Computed values

## B2H5Cl (space group No. 11)
r2SCAN+rVV10 results
mass per unit volume: 1.12 g/cm^3
energy relative to the most stable decomposition products: 1 meV per atom
cohesion energy: 3.43 eV per atom

## TiCuH (space group No. 129)
r2SCAN meta-GGA results
mass per unit volume: 6.11 g/cm^3
energy relative to the most stable decomposition products: 41 meV per atom
cohesion energy: 3.93 eV per atom
electronic DOS g(EF): 0.41 per eV per atom